Calculated properties

HSE06 hybrid DFT gives missing O atom near the interface of an Al2O3 film on Ge(001) (6.0 Å into amorphous Al2O3 from interface 2, the lower (001) face of Ge against Al2O3, site bonded to 3 Al) (remark: one site in one model; includes a wider rearrangement of the stack; not converged with the cell's size; a lower structure may be missing; this method missed its lab check) an effective correlation energy U (charge +1) of 0.52 eV. HSE06 hybrid DFT predicts that interstitial O near the interface of amorphous HfO2 on amorphous Al2O3 (5.8 Å into the amorphous HfO2 from interface 1, bonded to 3 Hf + 1 O at charge +2, bonded to 4 Hf at charge -2) (remark: one site in one model; a metastable level; the glass itself may hold the carrier; this method missed its lab check; includes rebonding) has a vertical level above valence band of amorphous HfO2 (charge +1 to 0) of 3.21 eV, a relaxation energy after the vertical transition (charge +1 to 0) of 2.31 eV and a mass-weighted displacement ΔQ between the charge states (+1/0) of 20.7 amu^½ Å. RPBE gives Y at the Σ3 (110) twist grain boundary in bcc Mo (one solute atom per 0.84 nm²) (remark: the same calculation in r2SCAN missed its lab check) a segregation energy from a substitutional site in bulk Mo (negative if bound) (most stable site) of -0.06 eV. ωB97M-V/SMD//B3LYP-D4 predicts that the first transition state for In–O bond cleavage in InF2(H2O)-OIn(OH)2(H2O) (In2O3 cluster model) by HF in water (3 further explicit waters, etchant at 1 mol/L, a path on which the metal first binds the new group; at this point: In-F forms) has a In-O Wiberg bond order (bond to the leaving group) of 0.38 and a In-F Wiberg bond order (forming bond) of 0.11. HSE06 hybrid DFT predicts that substitutional vanadium on the Dy site in cubic Dy2O3 [#206] (24d Wyckoff site with 6 oxygen neighbors, average site–O distance 2.28 Å) (remark: this method missed its lab check on levels) has a zero phonon line (electron capture at charge +1) of 2.77 eV, a relaxation energy (electron capture at charge +1) of 1.38 eV, a mean phonon energy (electron capture at charge +1) of 73 meV, a lower bound on the Huang Rhys factor (electron capture at charge +1) of 19.0, a classical barrier to nonradiative capture (electron capture at charge +1) of 0.35 eV and an emission peak if radiative (electron capture at charge +1) of 1.38 eV. r2SCAN ΔSCF on r2SCAN+rVV10 geometries predicts that a C atom (in C2CoNO3; bonded to O and Co; one of 2 alike) of the adsorbed product of the step Co(CO)3(NO) → Co(CO)2(NO)* + CO on hydroxylated monoclinic HfO2(-111), with 2.3 terminal OH and 2.3 bridging OH per nm² (coverage 0.76 per nm²) (remark: not checked against measurements; the product may have lower forms) has an initial-state part of the C 1s shift (relative to C bonded to O and Co in gaseous Co(CO)3(NO)) of -0.56 eV. r2SCAN meta-GGA gives an O atom (bonded to 3 In; 2.79 Å from the defect) at interstitial H (charge +1; as a hydroxyl; nearest metals In at 2.5 Å, In at 2.6 Å, In at 2.7 Å, In at 2.8 Å and In at 3.0 Å) in amorphous In2O3 (remark: such values missed their lab check; a learned potential made the glass) a quadrupole coupling C_Q of ¹⁷O of 4.64 MHz and a field-gradient asymmetry η of 0.17. r2SCAN ΔSCF on r2SCAN+rVV10 geometries gives a surface S atom (bonded to 3 Zn, and to Mo of the adsorbate; 0.2 Å below the adsorbate-free surface's top heavy atom) beside intact adsorbed MoO2Cl2 on bare zinc-blende ZnS(110) (surface coverage 0.82 nm⁻²) (remark: its lab check passed, but had no case like this) a core-level S 2p3/2 binding energy (from the vacuum level of the adsorbate-free surface, calibrated to one measured line) of 167.53 eV, a core-level S 2p3/2 binding-energy shift (relative to the substrate's own line) of 0.45 eV, an initial-state part of the S 2p3/2 shift (relative to the substrate's own line) of 0.44 eV and a final-state (screening) part of the S 2p3/2 shift (relative to the substrate's own line) of 0.01 eV. r2SCAN+rVV10 predicts that the reaction O-H* + (O)2Ti(OiPr)2* → (O)3Ti(OiPr)* + iPrOH (later ligand exchange; following O-H* + Ti(OiPr)4 → O-Ti(OiPr)3* + iPrOH and then O-H* + O-Ti(OiPr)3* → (O)2Ti(OiPr)2* + iPrOH; the grafted Ti is bonded to two O and one OH of the surface) on hydroxylated α-Al2O3(0001) (15.3 bridging OH nm⁻²) (lateral cell size 1.37 nm²) (remark: this method missed its lab check on barriers) has an activation barrier (from the start of the path) of 0.37 eV, a reverse barrier (from the adsorbed products) of 0.12 eV and an overall barrier (largest rise from any state to a later one, desorption included) of 0.78 eV. RPBE gives Th diffusion along the coincidence interface of Ir(111) with TiN(001) (near-coincidence 16:11 cell, rotated through 4.3°, TiN layer under 3.6% and 0.3% in-plane strain) (remark: the same calculation in r2SCAN missed its lab check; an idealized interface) a migration barrier of the pair of substitutional Th and a vacancy on Ir sites (along [-101]) of 2.83 eV and a migration barrier of the pair of substitutional Th and a vacancy on Ir sites (along [1-21]) of 2.83 eV. HSE06 on r2SCAN geometries gives an O atom (bonded to 1 Ga and 2 Zn; 2.90 Å from the defect) at an O vacancy (charge 0; the missing O was bonded to 2 Ga and 1 Zn; nearest metals Ga at 1.3 Å, Ga at 1.5 Å, Zn at 2.6 Å, Zn at 3.1 Å and Zn at 3.1 Å) in amorphous GaZnO_x (Ga/Zn = 1/5) (remark: such values missed their lab check; a learned potential made the glass) a quadrupole coupling C_Q of ¹⁷O of 4.12 MHz. r2SCAN ΔSCF on r2SCAN+rVV10 geometries predicts that a surface Si atom (bonded to 4 Si, and to Cu of the adsorbate; 1.2 Å below the adsorbate-free surface's top heavy atom) beside the adsorbed product of the step Si-H* + Cu(hfac)2 → Si-Cu(hfac)* + Hhfac on dimerized Si(100) (2×1) with a monolayer of H, one on each dimer atom (surface coverage 0.85 nm⁻²) (remark: its lab check passed, but had no case like this; the product may have lower forms) has a core-level Si 2p3/2 binding energy (from the vacuum level of the adsorbate-free surface, calibrated to one measured line) of 104.13 eV, a core-level Si 2p3/2 binding-energy shift (relative to the substrate's own line) of 0.28 eV, an initial-state part of the Si 2p3/2 shift (relative to the substrate's own line) of 0.25 eV and a final-state (screening) part of the Si 2p3/2 shift (relative to the substrate's own line) of 0.03 eV. ωB97M-V/SMD//B3LYP-D4 gives the third transition state in the aqueous cleavage of the Si-O bond of Si(OH)3-OAs(OH)2 (a cluster model of arsenic-doped oxide) by HF with H3PO4 (3 further explicit waters, etchant at 1 mol/L, its parts already together, associative path; at this point: Si-O breaks) a Si-O Wiberg bond order (bond to the leaving group) of 0.28, an intrinsic atomic orbital charge on the central Si of 1.94 e and an intrinsic atomic orbital charge on the leaving O of -0.79 e. rev-vdW-DF2 predicts that solid AlCe(OtBu)7 (molecular crystal, space group R3, 1 formula unit per primitive cell) has a mean Al-O bond length of 1.764 Å, a mean Ce-O bond length of 2.333 Å, a mean bridged Al-Ce distance of 3.022 Å, a shortest intermolecular H-H contact of 2.31 Å, a shortest intermolecular C-H contact of 2.89 Å and a shortest intermolecular C-C contact of 3.80 Å. DD-PBE0 on HSE06 geometries gives substitutional Cd on the Ge site (Cd_Ge) in argutite (GeO2) (charge 0, spin 1, about D2h symmetry, nucleus: Ge with 6 O at 1.84 to 1.93 Å, 2.94 Å from the atom with the most spin, mean of 2 alike) (remark: the isotropic part lacks core polarization) an isotropic ⁷³Ge hyperfine coupling a of 7.31 MHz and an axial ⁷³Ge hyperfine coupling b (A∥ = a + 2b) of -0.02 MHz. TASK gives W on Ga's site near the interface of amorphous Al2O3 on β-Ga2O3(-201) (2.3 Å into the β-Ga2O3 from interface 1) (remark: one site in one model) a transition level above valence band of β-Ga2O3 (+3/+2) of 2.02 eV, a transition level above valence band of β-Ga2O3 (+2/+1) of 2.17 eV and a transition level above valence band of β-Ga2O3 (+1/0) of 3.37 eV. LAK on r2SCAN geometries gives an O atom (neighbours In at 2.11 Å (which has 4 O), In at 2.14 Å (4 O), In at 2.20 Å (5 O), In at 2.32 Å (6 O); 3.58 Å from the defect) at an O vacancy with one H 4.1 Å away (charge 0; as H on metal; the missing O was bonded to 2 In and 1 Zn; the metals nearest to the vacant site are In at 1.8 Å, In at 1.9 Å, Zn at 2.2 Å, Zn at 2.5 Å and In at 3.5 Å) in amorphous InGaZnO4 of low density (5.24 g/cm³) (remark: a learned potential made the glass; this form is never the stable one in HSE06) a net s spin on the atom (in its PAW sphere) of 0.004 electrons and a net p spin on the atom (in its PAW sphere) of 0.042 electrons. PBEsol ΔSCF on HSE06 geometries predicts that a Hf atom (bonded to 5 O at 2.00 to 2.18 Å and 1 H at 2.04 Å; bonded to the added H; 4.0 Å into the amorphous HfO2 from the SiO2/HfO2 interface nearest the channel's lower face) at interstitial H (charge -1; 3.7 Å into the amorphous HfO2 from the SiO2/HfO2 interface nearest the channel's lower face) in a stack of Si(110)/SiO2/HfO2 stack (remark: atoms' shifts narrowly missed their lab check; one small model of the interface; includes a wider rearrangement of the stack; without the defect, a final state kept from drawing electrons into an empty level; a final state kept from drawing electrons into an empty level; the frozen core made Hf's shifts 21% too large in test molecules) has a core-level Hf 4f binding-energy shift (relative to the same atom without the defect) of 0.12 eV, an initial-state part of the Hf 4f shift (relative to the same atom without the defect) of 0.28 eV and a final-state (screening) part of the Hf 4f shift (relative to the same atom without the defect) of -0.16 eV. a mean-field microkinetic model on optB88-vdW//rev-vdW-DF2 (worse than guessing on published processes) gives thermal ALD of MoSi2 on Mo/Si-terminated tetragonal MoSi2(110) from MoO2Cl2, then SiH4, then H2 (doses: 10 Pa for 2 s then 100 Pa for 10 s then 100 Pa for 10 s, with 5 s purges) (remark: this model missed its lab check; no growth of MoSi2, with solid SiO2 favoured; that may be false, as this functional puts deposition too far uphill) a net Mo growth per cycle (100 °C) of 0.00 atoms/nm² and a net Si growth per cycle (100 °C) of 0.00 atoms/nm². B3LYP-D4/C-PCM with no outer waters predicts that the aqueous [Sn(C5H7O2)(OH)(H2O)] complex (distorted seesaw, singlet, ligand bound by 2 carbonyl O; ligand, in any protonation state: acetylacetonate) has a shortest bond length from Sn to the ligand's carbonyl O of 2.226 Å, a longest bond length from Sn to the ligand's carbonyl O of 2.242 Å, a bond length from Sn to hydroxide of 2.092 Å and a bond length from Sn to water of 2.823 Å. B3LYP-D4/C-PCM gives the aqueous cleavage of the Si-O bond of Si(OH)F2-OSi(OH)3 (a cluster model of SiO2) by H2F3⁻ (3 further explicit waters, etchant at 1 mol/L, associative path) (remark: this method missed its lab check) a Gibbs energy rise at 25 °C (between the two points that set ωB97M-V's barrier) of 30.9 kJ/mol. ωB97M-V/SMD//B3LYP-D4 with no outer waters gives the aqueous [In(C10H13N2O8)(H2O)] complex (capped trigonal prismatic, singlet, ligand bound by 2 amine N and 4 carboxyl O, protonated at carboxyl O; ligand, in any protonation state: ethylenediaminetetraacetate) a HOMO energy of -9.872 eV, a LUMO energy (may be a diffuse state) of 0.458 eV, a continuum solvation energy of -276.1 kJ/mol and a dipole moment of 17.84 D. RPBE//rev-vdW-DF2 gives H transfer to the surface (SiH4* → SiH3* + H*) on the Si-terminated Mo3Si(110) slab with a preadsorbed Cl layer of 8.9 atoms nm⁻² (lateral cell area: 1.35 nm²) (remark: the layer rearranges into a higher form than its reference, and a lower one may exist; it binds differently on the clean surface) an energy of the transition state less that on the clean surface, both relative to the gas of 2.75 eV. HSE06 hybrid DFT gives substitutional Re on the Al site (Re_Al) in monoclinic YAl3N4 [#8] (atomically ordered alloy, substitution at the 2a Wyckoff site, 4 neighbouring N atoms, average site–N distance 1.96 Å) (remark: spin-orbit coupling matters here, and is left out; less sure for a partly filled d or f shell; a charge may not be stable; the host's gap may be too narrow) a transition level above valence band (+2/+1) of 2.23 eV, a transition level below conduction band (+2/+1) of 1.50 eV, a transition level above valence band (+1/0) of 2.40 eV, a transition level below conduction band (+1/0) of 1.33 eV, a transition level above valence band (-1/-2) of 3.56 eV and a transition level below conduction band (-1/-2) of 0.17 eV.